Simulation summary

Calculations on Al(CH3)ClI adsorbed on Al/Cu-terminated θ-CuAl2(101) with rev-vdW-DF2 (remark: this method missed its lab check on binding energies) yield a harmonic-oscillator adsorption free energy at 10 Pa, 200 °C of -0.23 eV, a harmonic-oscillator adsorption free energy at 10 Pa, 300 °C of 0.04 eV and a harmonic-oscillator adsorption free energy at 10 Pa, 400 °C of 0.30 eV.
With rev-vdW-DF2, we obtain for the reaction SiH3CH3* → SiH2CH3* + H* on Si-terminated MnP-type RhSi(011) (axes b < a < c) precovered with 8.8 CH3 per nm² (1.58 nm² of surface per periodic cell) (remark: this method missed its lab check on clean surfaces' barriers; the layer rearranges into a lower form than its reference; the layer has a lower arrangement that the search missed; the barrier may be too high, as the path starts above the reactants' lowest state; counts from the reactant's rearranged layer; the top may be too high, as its layer is in a higher form than the reactant's; the search may have missed a lower arrangement of the layer) a reaction barrier measured from the adsorbed reactant of 1.22 eV.
Calculations on a single Ir-for-Si substitution 3.3 Å under the mixed Ni–Si termination of NiSi(010) (cell edges b₀ < a₀ < c₀) with rev-vdW-DF2 yield a height of the iridium atom over the uppermost atoms of the pristine surface of -2.94 angstrom, an off-center displacement of Ir of 0.66 angstrom, a shortest Ir–Si distance of 2.39 angstrom, a shortest Ir–Ni distance of 2.55 angstrom, a q_Bader(Ir) of -0.89 e and a maximum host-atom displacement of 0.96 angstrom.
Calculations on a surface Pt atom (bonded to 9 Pt, and to W of the adsorbate; 0.1 Å above the adsorbate-free surface's top heavy atom; Pt-Pt 2.74 to 2.86 Å, Pt-adsorbate W 2.89 Å) beside the adsorbed product of the step W(CO)5* → W(CO)4* + CO* (earlier: W(CO)6 dissociates at its bond to CO) on clean Pt(111) (surface coverage 0.94 nm⁻²) with RPBE ΔSCF on r2SCAN+rVV10 geometries (remark: its lab check passed, but had no case like this; the program warned about the relaxation's electronic state; the product may have lower forms) yield a BE(Pt 4f7/2) relative to the Fermi edge with single-line experimental calibration of 70.86 eV and a platinum 4f7/2 core-electron binding energy shift (ΔCEBE) from the same level in the substrate of -0.20 eV.
With HSE06, we obtain for a pair made of a Ga-for-Al substitution and a vacant N site in aluminum nitride (total spin moment of 1 μB in the 0 charge state and 0 μB in the -1 charge state, with a metastable structure in the 0 charge state) (remark: such values missed their lab check) a full width at half maximum of the emission band at 0 K for hole capture at charge -1 of 0.53 eV.
Calculations on a Zn atom (bonded to 4 O at 1.93 to 2.09 Å) (the lower in coupling of 2 such) in amorphous In-Ga-Zn-O (In:Ga:Zn = 1:1:4) (sample 6, generated by quenching, no defect introduced) with LAK on r2SCAN geometries (remark: such values missed their lab check; a learned potential made the glass) yield a ⁶⁷Zn quadrupolar coupling constant C_Q of -19.9 MHz.
Calculations on Hf on Al's site next to interstitial H in alpha-Al2O3 (R-3c) (charge -1, spin 1/2, about C1 symmetry) with HSE06 yield a net spin magnetization summed over all Al sites of 0.06 electrons, a net spin magnetization summed over all H sites of 0.07 electrons, a net spin magnetization summed over all Hf sites of 0.58 electrons and a net spin magnetization summed over all O sites of 0.29 electrons.
With HISS, we obtain for a Si vacancy near the interface of nitrided SiO2 on Si(110) (d = 2.7 Å into Si from interface 1, 4 bonded Si neighbours) (remark: one site in one model; one charge is only metastable; the defect moves or rebonds away from this site; includes a wider rearrangement of the stack; its rebonding leaves an atom further out short of a bond; the same calculation in HSE06 missed its lab check) an E(0/-1) − E_V, with E_V of Si of 1.70 eV.
Calculations on an O atom (bonded to 2 In and 1 Ga at 1.87 to 2.19 Å) in amorphous indium-gallium oxide (2:1 In:Ga) (sample 5, generated by quenching, no defect introduced) with r2SCAN with semicore states (remark: such values missed their lab check; a learned potential made the glass) yield a ¹⁷O QCC (C_Q) of 4.45 MHz.
Calculations on interstitial H (charge 0; as H on metal; nearest metals Zn at 1.7 Å, In at 2.5 Å, Ga at 2.6 Å, In at 2.7 Å and In at 2.7 Å) in amorphous In-Ga-Zn-O (In:Ga:Zn = 2:1:1) with HSE06 (remark: not checked against measurements; a learned potential made the glass) yield an energy of this form relative to the mean of the charge states either side, positive when it is never stable, counting only the hydride at -1 of 2.38 eV.
With harmonic transition-state theory on r2SCAN+rVV10//rev-vdW-DF2, we obtain for (CH3)3CNH2* → CH3C(CH2)(CH3)NH2* + H* on Ru(0001) with 1.9 chd per nm² (1.59 nm² cell, chd: 1,3-cyclohexadiene) (remark: the same calculation in rev-vdW-DF2 missed its lab check on clean surfaces' barriers; may be too fast, as any rise to the separated fragments isn't counted) a log10 k_f(200 °C) in s⁻¹ of 6.5, a log10 k_f(300 °C) in s⁻¹ of 7.5 and a log10 k_f(400 °C) in s⁻¹ of 8.3.
With r2SCAN, we obtain for cleavage on the (100) plane of IrSi (Pnma) (MnP-type structure, axes b < a < c, with a stepped cut in a cell of 6.50 × 7.06 Å at 63°) (remark: not checked against measurements) a work of cleavage into two relaxed surfaces with the energetically most favourable structure found at the r2SCAN level of 5.23 J/m2.